{"compound": "yttrium scandium indium nitride YSc6InN8", "space_group": "Pmm2", "system": "under biaxial strain of +1.5% in the (001) plane", "method": "PBE", "remark": "doubtful: the gap is so narrow that the bands may be inverted", "electron effective mass m* [m_e]": 0.29}
{"compound": "ZrSSe", "system": "freestanding sheet, biaxial strain ε∥ = +1.5%", "method": "WC", "electron effective mass m* [m_e]": 0.45}
{"compound": "spinel Y2CdS4", "space_group": "Fd-3m", "system": "+1.5% biaxial strain in the (001) plane", "method": "PBEsol", "electron effective mass m* [m_e]": 0.22}
{"compound": "vacancy-ordered double perovskite cesium hexachloroplumbate(IV)", "space_group": "Fm-3m", "system": "uniaxially strained by +2.25% along [111]", "method": "RPBE", "electron effective mass m* [m_e]": 0.70}